First-principles data

formula & case & functional & remark & result \\
\hline
RuAl(110)/Pca2_1-Hf$_{0.5}$Zr$_{0.5}$O$_2$(001)/RuAl(110) heterostructure under short-circuit boundary conditions & 8 cation planes thick, ordered alloy, CsCl-type RuAl strained to fit the film, abrupt single-domain model, polarization counted from cubic fluorite, with 1/2 H added for each outermost cation at its top interface, polarized away from the top interface, planes counted from the interface that the polarization points away from & r2SCAN+rVV10 & not checked against measurements & density of states at the Fermi level in cation plane 1 0.042 per eV per cation; density of states at the Fermi level in cation plane 2 0.0022 per eV per cation; density of states at the Fermi level in cation plane 3 0.00016 per eV per cation; density of states at the Fermi level in cation plane 4 1.5e-05 per eV per cation; density of states at the Fermi level in cation plane 5 4.7e-05 per eV per cation; density of states at the Fermi level in cation plane 6 0.00053 per eV per cation \\
antimonselite (Sb$_2$Se$_3$) & interstitial C atom, using elemental reference phases for the atomic chemical potentials & r2SCAN+rVV10 with HSE06 band edges & a lower state may be missing; not checked against measurements & formation energy with Fermi level in mid gap 3.18 eV; most stable charge with Fermi level in mid gap -2 e \\
a Si vacancy near the interface of SiO2 on Si0.75Ge0.25(110) strained to Si & 4.7 Å into the Si0.75Ge0.25 from interface 1, at a site bonded to 1 Ge + 3 Si & TASK & one site in one model; the same calculation in HSE06 missed its lab check & effective correlation energy U (charge -1) 0.26 eV \\
ferroelectric orthorhombic HfO$_2$ & defect pair of Hf-site Al and O-site N, charge state +1, total spin 1/2, O site with CN = 3 (avg. O–Hf 2.10 Å), point group ≈ C1 & DD-PBE0 on HSE06 geometries & the electron may be partly the host's own & net spin on all the Al atoms 0.00 electrons; net spin on all the Hf atoms 0.01 electrons; net spin on all the N atoms 0.81 electrons; net spin on all the O atoms 0.19 electrons \\